Computed values

| compound | method | remark | result |
|---|---|---|---|
| I4/mmm MoSi₂ (001) on F4̄3m YPtSb (110) | r²SCAN+rVV10 | this method failed a lab check: work of separation | work of separation 2.55 J/m² |
| P6̄m2 WC (101̄1) on Cc Cu₂SiSe₃ (010) | r²SCAN+rVV10 | this method failed a lab check: work of separation | work of separation 2.50 J/m² |
| Pm-3m KNiF3(110) on P42/mnm SnO2(100) | r²SCAN+rVV10 | - | work of separation 1.61 J/m²; shortest distance across 2.01 Å; interface dipole -1.09 eV |
| R3m MoS₂ (0001) on Pnnm PtO₂ (110) | r²SCAN+rVV10 | - | work of separation 0.505 J/m²; shortest distance across 2.65 Å; interface dipole -1.51 eV |